DFT results

BLYP gives La2Sb (space group I4/mmm) ((001) biaxial strain, ε = -1%) a calculated band gap of 0.0 eV. Experiment gives unstrained La2Sb (I4/mmm) a band gap of 0 eV (a metal, no gap).
DFT-PBEsol gives Ag2TaNbO6 (space group R3) (at 6 GPa) a lattice constant a of 5.427 Å, a lattice constant c of 13.67 Å, a density of 8.367 g/cm³, a mean distance to the nearest neighbour of 2.021 Å and a mean distance from the Ag site to its 6 nearest neighbours of 2.540 Å.
DFT-PBEsol gives TaNbC2 (space group P-6) (-2.4% biaxial strain in the (0001) plane) a lattice constant a of 5.122 Å.
DFT (LDA) predicts that ordered Cd0.25Zn0.75S0.25Se0.75 (space group R3m) (+2% [1-100] uniaxial strain) has a calculated band gap of 1.0 eV.